r2SCAN gives Rb2ZnSnSe4 (Fddd) a bulk modulus B of 14 GPa.
r2SCAN gives Fe7Ir (Im-3m) a ρ of 9.89 g/cm^3, an energy relative to the most stable decomposition products of -5 meV atom⁻¹, a cohesive energy of 5.07 eV per atom and a N(E$_F$) of 0.72 per eV per atom.
r2SCAN predicts that a (11$\bar{2}$0) slab of HfSn$_2$ (P6$_2$22, no. 180) has an electron work function of 4.06 eV.
r2SCAN+rVV10 gives Sc3Zn3N (Fd-3m) a magnetization M of 0.00 Bohr magnetons per atom.